Calculations on gaseous SO2F (name: fluorodioxosulfur) with ωB97M-V//ωB97X-D3(BJ) (remark: not checked against measurements) yield a vertical ionization energy of 11.90 eV, an adiabatic ionization energy of 10.63 eV, a vertical electron affinity of 3.05 eV and an anion vertical detachment energy of 4.46 eV.
Calculations on gaseous MoMe5 (name: pentamethylmolybdenum) with ωB97M-V//ωB97X-D3(BJ) (remark: not checked against measurements) yield a vertical ionization energy of 7.14 eV, an adiabatic ionization energy (the cation is rearranged) of 6.43 eV, a vertical electron affinity of 0.35 eV, an adiabatic electron affinity of 1.29 eV and an anion vertical detachment energy of 2.32 eV.
Calculations on gaseous Ni(dmap)2 (name: bis(1-dimethylamino-2-propoxo)nickel) with r²SCAN-D4//ωB97X-D3(BJ) (remark: not checked against measurements) yield a vertical ionization energy of 5.86 eV, an adiabatic ionization energy of 5.67 eV, an adiabatic electron affinity of 0.04 eV and an anion vertical detachment energy of 0.56 eV.
With B2GP-PLYP-D3(BJ)//ωB97X-D3(BJ), we obtain for gaseous Ru(EtCp)(dmpd) (name: (2,4-dimethylpentadienyl)(ethylcyclopentadienyl)ruthenium (DER)) (remark: not checked against measurements) a vertical ionization energy of 7.14 eV and an adiabatic ionization energy of 6.66 eV.